First-principles data

Compound	Symmetry	Case	Theory	Remark	Highest zone-center phonon [cm-1]
ordered In0.5Ga0.5S	P21/m	(010)-plane biaxial strain: +1.6%	GGA-PBEsol	without LO-TO splitting	409
Zr2RhGe	P21/m	-	SevenNet-0 (machine-learned potential)	without LO-TO splitting	219
Zr2SbS	R3m	-	GGA-PBEsol	without LO-TO splitting	360
PbMg2ZnSeTe3	Amm2	-	r²SCAN	without LO-TO splitting	221
Mo3Cr5	P4/mmm	-	PET-OMat-S (machine-learned potential)	without LO-TO splitting	303
TiTa3V2N6	R32	-	PET-OMat-S (machine-learned potential)	without LO-TO splitting	660
TiNb3C4	Pm-3m	in the Nb3CrC4 lattice	HSE	without LO-TO splitting	629
Ca2CoPtN	P4/mmm	-	GGA-PBEsol	without LO-TO splitting	918